According to AFQMC on cohesion (against r2SCAN), InSiSe3 (P-31m) has a correction by AFQMC to the cohesive energy of 0.09 eV per atom.
According to AFQMC on cohesion (against r2SCAN), MgZnSi2P4 (I-4) has a correction by AFQMC to the cohesive energy of 0.05 eV per atom.
According to AFQMC on cohesion (against r2SCAN), wurtzite-derived Mg2SbN3 has a correction by AFQMC to the cohesive energy of 0.03 eV per atom.
At the AFQMC on cohesion (against r2SCAN+rVV10) level, low-pressure Mg3BN3 shows a correction by AFQMC to the cohesive energy of -0.21 eV per atom.
At the AFQMC on cohesion (against r2SCAN) level, Ca2(O2)F2 (C2/m) shows a correction by AFQMC to the cohesive energy of -0.14 eV per atom.
According to AFQMC on cohesion (against r2SCAN), Mg2SnGeN4 (Pmn2_1) has a correction by AFQMC to the cohesive energy of 0.06 eV per atom.
At the AFQMC on cohesion (against r2SCAN+rVV10) level, Cs2CaBr4 (I4/mmm) shows a correction by AFQMC to the cohesive energy of -0.08 eV per atom.
According to AFQMC on cohesion (against r2SCAN+rVV10), RaMg2Sb2 (P-3m1) has a correction by AFQMC to the cohesive energy of -0.11 eV per atom.
According to AFQMC on cohesion (against r2SCAN), Ca3SiBr2 (Immm) has a correction by AFQMC to the cohesive energy of -0.11 eV per atom.
At the AFQMC on cohesion (against r2SCAN) level, ZnBeGe2N4 (I-4) shows a correction by AFQMC to the cohesive energy of 0.04 eV per atom.
According to AFQMC on cohesion (against r2SCAN), antiperovskite Sr3SbN (Pm-3m) has a correction by AFQMC to the cohesive energy of -0.09 eV per atom.
According to AFQMC on cohesion (against r2SCAN), chalcopyrite NaPN2 (I-42d) has a correction by AFQMC to the cohesive energy of 0.03 eV per atom.
According to AFQMC on cohesion (against r2SCAN), Mg2ZnO3 (Immm) has a correction by AFQMC to the cohesive energy of -0.04 eV per atom.
At the AFQMC on cohesion (against r2SCAN+rVV10) level, CuCd2GaTe4 (I-42m) shows a correction by AFQMC to the cohesive energy of -0.15 eV per atom.
According to AFQMC on cohesion (against r2SCAN), LiAlSi (F-43m) has a correction by AFQMC to the cohesive energy of 0.04 eV per atom.
At the AFQMC on cohesion (against r2SCAN+rVV10) level, BaCaNI (R-3m) shows a correction by AFQMC to the cohesive energy of -0.24 eV per atom.